{"formula": "diamond cubic Si", "sg": "Fd-3m", "case": "Zr interstitial defect, energetically preferred configuration in each charge state", "xc": "r²SCAN", "remark": "the spin is unsure", "relaxation volume in charge state +1 with the Fermi level at the valence band maximum [Å³]": 16.2, "relaxation volume in charge state +1 with the Fermi level at the conduction band minimum [Å³]": 13.4, "slope of defect formation energy vs. (001) biaxial tensile strain, charge state +1, Fermi level at VBM [meV/%]": -124, "slope of defect formation energy vs. tensile strain, uniaxial stress along [110], charge +1, Fermi level at the valence band edge [meV/%]": -58}
{"formula": "α-quartz SiO2", "sg": "P3221", "case": "Hf-on-Si substitution, energetically preferred configuration in each charge state", "xc": "DD-r2SCAN", "remark": "not checked against measurements", "relaxation volume in charge state 0 [Å³]": 22.9, "dE_f/dε for biaxial strain in the (001) plane, tension positive, q = 0 [meV/%]": -95, "strain derivative of the defect formation energy for uniaxial stress along [100] (tensile strain positive), charge state 0, minimum over defect orientations [meV/%]": -71, "strain sensitivity of the defect formation energy under [100] uniaxial tensile stress, signed maximum over orientations (q = 0) [meV/%]": 20}
{"formula": "C-type Sc2O3", "case": "O vacancy paired with a Sc vacancy, energetically preferred configuration in each charge state", "xc": "DD-r2SCAN", "remark": "not checked against measurements", "relaxation volume in charge state -3 with the Fermi level at the valence band maximum [Å³]": 9.0, "relaxation volume in charge state -3 with the Fermi level at the conduction band minimum [Å³]": 5.1, "lowest (most negative or least positive) strain derivative of the formation energy among defect orientations, (001) biaxial tension, charge state -3, Fermi level at the valence band maximum [meV/%]": -126, "biaxial strain coefficient of the defect formation energy ((001) plane, tensile positive), highest value over all orientations, charge state -3, Fermi energy at the valence-band edge [meV/%]": -111, "rate of change of the formation energy with uniaxial-stress tensile strain along [110], q = -3, Fermi energy at the valence band edge, lowest value over orientations [meV/%]": -83, "max ∂E_form/∂ε for [110] uniaxial stress, tension positive, maximum taken over orientations, charge state q = -3, εF = VBM [meV/%]": -10}
{"formula": "HfO2", "sg": "Pca21", "case": "C on O's site next to C on O's site, in its lowest form at each charge", "xc": "DD-r2SCAN", "remark": "not checked against measurements", "relaxation volume in charge state 0 [Å³]": 6.8, "dE_f/dε for biaxial strain in the (001) plane, tension positive, q = 0 [meV/%]": -374, "strain coefficient of the formation energy for uniaxial stress along [100], tension positive, charge state q = 0 [meV/%]": -147}